Calculated properties

crystal & space group & theory & K$_0$ [GPa] \\
\hline
Al12 Ir13 Si16 & Pm$\bar{3}$m, No. 221 & r2SCAN meta-GGA & 186 \\
Fe1 Mg12 O13 & R$\bar{3}$, No. 148 & r2SCAN+U & 167 \\
Hg2 Rh5 Ru1 Ti7 & I4mm, No. 107 & r2SCAN meta-GGA & 153 \\
O4 Sb1 Sc1 & I4$_1$md, No. 109 & r2SCAN meta-GGA & 192 \\
H1 Li1 Pd1 & P4/mmm, No. 123 & r2SCAN+rVV10 & 92 \\
Ac1 Si2 & P6/mmm, No. 191 & DFT (PBEsol) & 77 \\
CsSc6Ir6Al2Te2 & P-4m2 & r2SCAN meta-GGA & 68 \\
Ba1 La2 O4 & P2$_1$/m, No. 11 & r2SCAN meta-GGA & 58 \\